{"formula": "cubic Zr3VC4", "sg": "Pm-3m", "xc": "PET-OMat-S (machine-learned potential)", "bulk modulus [GPa]": 226}
{"formula": "trigonal Hf2ZrC2N", "sg": "P3m1", "xc": "PET-MAD-S 1.6 (machine-learned potential)", "bulk modulus [GPa]": 227}
{"formula": "monoclinic WGeSi2O8", "sg": "C2/m", "xc": "PET-MAD-S 1.6 (machine-learned potential)", "bulk modulus [GPa]": 257}
{"formula": "rhombohedral BaHfS2", "sg": "R3m", "xc": "MACE-MPA-0 (machine-learned potential)", "bulk modulus [GPa]": 50}